Simulation summary

According to r2SCAN, a V2CH(0001) slab in R-3m has a specific surface energy of 1.98 J/m2.
At the r2SCAN level, phenakite-type Be2GeO4 shows a mean atomic volume of 9.5 A^3/atom.
At the Boltzmann equation in PET-MAD, on a structure that the potential relaxed and DFT didn't level, Zn5Ni2O9 in I41/acd (temperature: 300) shows a mean phonon thermal conductivity κph at 300 K from the Peierls-Boltzmann equation with a learned interatomic potential of 4.13 W m⁻¹ K⁻¹, a largest eigenvalue of the κl tensor at 300 K (MLIP + BTE) of 4.46 W m⁻¹ K⁻¹, a κL along the lowest-κ direction at 300 K (MLIP, BTE) of 3.97 W m⁻¹ K⁻¹, a MLIP-based Boltzmann-transport lattice thermal conductivity anisotropy (highest/lowest direction) at 300 K of 1.12, an average isotopically pure lattice thermal conductivity at 300 K (BTE, machine-learning potential) of 4.16 W m⁻¹ K⁻¹ and an average phonon linewidth as a percentage of frequency at 300 K from a BTE calculation with a machine learning potential (MLP) of 2.82 %.
According to r2SCAN, V4Ba6SeS15 in R3c has a modulus of elasticity in shear of 10 GPa and a Young's modulus of 27 GPa.
According to r2SCAN+U, Cu2Ba2O5 in Pna21 has an incompressibility of 43 GPa.
At the r2SCAN with independent particles and HSE06's gap, where absorption reaches 1 per μm level, Ca2AgO3 in P-1 (gap: HSE06, wavelength: 589, thickness: 30) (remark: by direct transitions alone, 0.07 eV above the indirect gap) shows a photon energy at α = 1 × 10⁴ cm⁻¹ of 1.91 eV.
At the r2SCAN+rVV10 level, α-MoHg2O4 (remark: without LO-TO splitting) shows a highest phonon wavenumber at q = 0 (without LO–TO splitting) of 891 1/cm.
According to r2SCAN+rVV10, a SbTe5(111) slab in P2/m has a specific surface energy of 0.30 J/m2.